Computed values

Q: What does N12 give for SiC (silicon carbide) (space group P-4m2)?
A: The density of states within about 0.2 eV of the Fermi energy is 0.195 states/eV per atom.